compound & symmetry & case & theory & calculated band gap with spin-orbit coupling, negative for an overlap [eV] \\
\hline
KNbSe2 & P63/mmc & temperature: 600, doping: 19 & r²SCAN's bands with HSE06's correction to the gap (with spin-orbit coupling) & 1.22 \\